DFT results

1. orthorhombic BaCu2S2 [Pnma], V_Ba[0], 40-atom cell, chemical potentials of the pure elements: BEEF-vdW (remark: doubtful: it includes the strain energy of another functional's geometry) defect formation enthalpy ΔHf 4.0 eV
2. In2Ga3AlAs6 [P2], neutral As vacancy (next to 2 Ga and 2 In), 24-atom cell, from the pure elements: DFT (r2SCAN) defect formation enthalpy ΔHf 2.9 eV
3. orthorhombic ordered CdS0.2Se0.8(100) slab [Immm], t_film = 3.9 Å: DFT (LDA) (remark: doubtful: it includes the strain energy of another functional's geometry) surface energy 0.5 J m⁻²
4. orthorhombic Fe3Pd5 [Cmmm], V_Pd[0] (site 1 of 3), supercell of 32 atoms, under iron-rich conditions: DFT (PBEsol) defect formation enthalpy ΔHf 1.7 eV
5. monoclinic Sc6O3N2 [C2/m]: DFT (LDA) mean density of states in a window of roughly ±0.4 eV centred on EF 0.363 states/eV per atom
6. monoclinic ZrTeS4 [P2/m], two-dimensional (2D) nanosheet, number of layers: 3: rVV10 (remark: doubtful) effective mass of electrons 0.38 mₑ
7. chalcopyrite MgSiAs2 [I-42d], Sb substituting for Mg, 1 in 16: hybrid DFT (HSE06) (remark: doubtful: it includes the strain energy of another functional's geometry) substitution energy 3.5 eV
8. CrAl4 [I4/m], (001) surface, 10.3 Å film: PBEsol+DMFT largest persistent d-electron local moment in the paramagnet 3.519 μB, largest instantaneous d-electron local moment 3.756 μB
9. Sc3GeTe2 [Fddd]: SevenNet-l3i5 (machine-learned potential) incompressibility 65 GPa
10. monoclinic Sr2ZnTeO6 [C2/m], Ag_Zn, 1 out of 4: DFT (r2SCAN) total spin moment ms of the cell 1 μB, max. atomic spin moment ms 0.482 μB
11. hexagonal Mg2ZnBN3 [P6_3/mmc], Al_Zn, 1 out of 6: rev-vdW-DF2 (remark: doubtful: it includes the strain energy of another functional's geometry) substitution energy -0.8 eV
12. rhombohedral Ca2PtNi3 [R-3m], Ba_Ca, 1 out of 8: DFT (LDA) mean density of states in a window of roughly ±0.4 eV centred on EF 0.763 states/eV per atom